Task: estimate the r2SCAN result for a substitutional Sn dopant next to a substitutional N dopant in diamond cubic silicon (net spin moment: 0 μB for charge +1, 1 μB for charge 0) (remark: such values missed their lab check).
Answer: relaxation energy (charge +1, from the geometry of charge 0) 0.28 eV, Huang Rhys factor (charge +1, from the geometry of charge 0) 10, effective phonon energy (charge +1, along the +1/0 configuration coordinate) 27 meV, relaxation energy (charge 0, from the geometry of charge +1) 0.07 eV, Huang Rhys factor (charge 0, from the geometry of charge +1) 4.4 and effective phonon energy (charge 0, along the +1/0 configuration coordinate) 16 meV

Q: What does LDA give for wz-GaN:Zn,Ge with 25% Zn and 25% Ge as percentages of all cation sites (cell and ions relaxed to zero stress, single Ga₂₄Zn₁₂Ge₁₂N₄₈ SQS cell) (remark: not checked against measurements)?
A: The static permittivity perpendicular to c (at fixed strain) is 10.75 and the static permittivity along c (at fixed strain) is 11.63.

Task: estimate the r2SCAN on HSE06 geometries result for the H interstitial next to Ta on the Hf site in ferroelectric orthorhombic hafnium oxide (charge -3, spin 1/2, about C1 symmetry, nucleus: O with 3 Hf at 2.10 to 2.24 Å and 1 Ta at 2.33 Å, 2.33 Å from the atom with the most spin) (remark: the electron may be partly the host's own).
Answer: net spin on the atom (in its Voronoi cell) 0.038 electrons

Q: What does HISS give for the oxygen vacancy with added fluorine near the interface between HfO₂ and (001) silicon (1.1 Å deep in a-HfO₂ from interface 1 (top (001) surface of Si)) (remark: one site in one model; one charge is only metastable; includes a wider rearrangement of the stack; the same calculation in HSE06 missed its lab check)?
A: The transition level above valence band of Si (+1/0) is 2.07 eV.

Task: estimate the rev-vdW-DF2 result for SiH₂(CH₃)₂ adsorbed on the W (110) facet (remark: this method missed its lab check).
Answer: adsorption energy (negative if bound) -2.31 eV and formation energy (against CH4(g), SiH4(g) and H2(g)) -1.84 eV

Q: What does optB86b-vdW on r2SCAN geometries give for Sn migration by the vacancy mechanism in Ru2Al3 (I4/mmm) (starting from Sn on Ru's site and a vacancy of Ru, whose lowest pair has Sn moved to Al's site, rich limits set by the pure elements or spontaneous vacancies, ignoring other compounds) (remark: the same calculation in r2SCAN missed its lab check; an upper bound; diffusion in real samples may be far faster)?
A: The activation energy of diffusion with equilibrium vacancies (Ru-rich) is 5.26 eV and the activation energy of diffusion with equilibrium vacancies (Al-rich) is 3.59 eV.

Q: What does r2SCAN give for polar orthorhombic (Pca21) Hf0.5Zr0.5O2 ((101) film at 0% biaxial strain, one quasi-random Hf16Zr16O64 cell, uniform polarization reversal with oxygen crossing the cation planes, through Pbcm) (remark: not checked against measurements)?
A: The switching barrier is 167.3 meV per formula unit and the spontaneous polarization (half the charge switched along c) is 68.5 μC/cm².

Task: estimate the r2SCAN on HSE06 geometries result for an Al-site vacancy next to Y on the Al site in wurtzite aluminum nitride (P6₃mc, no. 186) (charge -1, spin 1, about Cs symmetry, nucleus: N with 4 Al at 1.88 to 1.89 Å, 2.89 Å from the atom with the most spin, mean of 2 alike) (remark: in a test radical the isotropic part was over 25% off the all-electron value).
Answer: isotropic ¹⁴N hyperfine coupling a 1.91 MHz and axial ¹⁴N hyperfine coupling b (A∥ = a + 2b) 1.01 MHz

Task: estimate the HSE06-D3(BJ)//r2SCAN+rVV10 with a ωB97M-V cluster correction result for the reaction O-Ti(C5Me5)(OMe)2* + H2O → O-Ti(C5Me5)(OH)(OMe)* + MeOH (co-reactant's ligand exchange; following O-H* + Ti(C5Me5)(OMe)3 → O-Ti(C5Me5)(OMe)2* + MeOH; the grafted Ti is bonded to one O of the surface) on α-cristobalite SiO2(101) with 4.9 single silanols per nm² (1.63 nm² cell) (remark: not checked against measurements).
Answer: adsorption energy before reaction (negative if bound) -0.69 eV, reaction energy (from the separated reactants to the separated products) 0.12 eV, reaction energy (from the separated reactants to the adsorbed products, before desorption) 0.04 eV and desorption energy of the gaseous product 0.08 eV

Q: What does r2SCAN+rVV10//rev-vdW-DF2 give for Ru(CO)₄* → Ru(CO)₃* + CO* on Al-terminated RuAl(100) with 14.9 preadsorbed Al atoms/nm² (surface cell area 1.07 nm²) (remark: the same calculation in rev-vdW-DF2 missed its lab check on clean surfaces' barriers; the layer is metastable)?
A: The activation barrier from the adsorbed reactant is 0.04 eV and the energy of the transition state relative to the gas-phase reactant is -3.79 eV.

Task: estimate the HSE06 result for Hf on the Zr site next to C on the O site in m-zirconia (net charge +1, electron spin 1/2, host O site with 3 bonds to Zr averaging 2.09 Å, symmetry close to C1).
Answer: net spin on all the C atoms 0.71 electrons, net spin on all the Hf atoms 0.02 electrons, net spin on all the O atoms 0.22 electrons and net spin on all the Zr atoms 0.06 electrons

Task: estimate the r2SCAN result for iron monoaluminide (Pm-3m, no. 221) ([111] tensile deformation with full transverse and shear relaxation) (remark: a lower, probably false magnetic state was set aside; run without spin, though a magnetic state lies lower at the highest stress; past the first instability in r2SCAN).
Answer: distance between the Fe-Al neighbours that the load stretches most (at 32.5% tensile strain) 3.259 Å

Task: estimate the r2SCAN+rVV10 result for the ligand transfer F* + AlCl2(CH3) → Cl* + AlFCl(CH3), which hands Cl to a top Zr atom (originally bonded to 6 F) on β-ZrF₄(-111) slab (1.80 nm² surface cell) (remark: not checked against measurements).
Answer: adsorption energy before reaction (negative if bound) -1.70 eV, reaction energy (from the separated reactants to the separated products) 0.03 eV, reaction energy (from the separated reactants to the adsorbed products, before desorption) -1.43 eV and desorption energy of the gaseous product 1.46 eV

Q: What does HSE06 (relaxed in HSE06) give for self-trapped holes (a peroxide at charge +2) in amorphous InGaZnO4 (cooled at 270 K/ps) (average taken over sites lying at the VB edge EV) (remark: a learned potential made the glass; not checked against measurements, and a related check on crystals missed)?
A: The effective correlation energy U is -0.32 eV.

Task: estimate the ωB97M-V/SMD//B3LYP-D4 with 12 explicit outer waters result for the aqueous equilibrium [Ce(H3SiO4)(H2O)7]³⁺ ⇌ [Ce(H3SiO4)(OH)(H2O)6]²⁺ + H⁺ (ligand, in any protonation state: silicate) (remark: this method missed its lab check; the method's mean absolute error on like measurements is 1.6 log units).
Answer: pKa at 25 °C -0.2 and standard Gibbs energy of reaction at 25 °C -1.3 kJ/mol

Task: estimate the optB88-vdW//rev-vdW-DF2 result for the reaction SiH2Cl2* → SiH2Cl* + Cl* on Si-terminated PtSi(011) (axes b < a < c) precovered with 4.4 PF3 per nm² (surface cell area 1.58 nm²) (remark: the same calculation in rev-vdW-DF2 missed its lab check on clean surfaces' barriers; the layer has a lower arrangement that the search missed; the surface itself rearranges; the layer rearranges into a higher form than its reference, and a lower one may exist; the search may have missed a lower arrangement of the layer).
Answer: activation barrier from the adsorbed reactant 0.63 eV, energy of the transition state relative to the gas-phase reactant 0.26 eV and energy of the transition state less that on the clean surface, both relative to the gas 0.20 eV